hydroxylated α-Al2O3(0001), with 15.3 bridging OH per nm², surface O atom (bonded to 2 Al, and to Hf of the adsorbate; accepting an H bond from O; level with the adsorbate-free surface's top heavy atom) beside the adsorbed product of the step O-H* + Hf(NEtMe)4 → O-Hf(NEtMe)3* + HNEtMe, coverage 0.73 per nm² / r2SCAN+rVV10 (remark: the product may have lower forms) / shortest bond length O-Al: 1.79 Å / longest bond length O-Al: 1.88 Å / bond length O-Hf (to the adsorbate): 2.08 Å / hydrogen-bond length from H to its acceptor (accepted from O): 2.15 Å